First-principles data

Task: estimate the r²SCAN result for NiSi3P4 (space group Pmn21) (element: P).
Answer: average screening-induced shift of the phosphorus 2p3/2 level 0.51 eV